Hf6NiGa2 (P-62m) / DFT-r2SCAN / ρ_calc: 12.21 g/cm^3 / energy above the convex hull of competing phases: -3 meV atom⁻¹ / atomization energy per atom: 5.81 eV atom⁻¹ / D(EF): 0.86 per eV per atom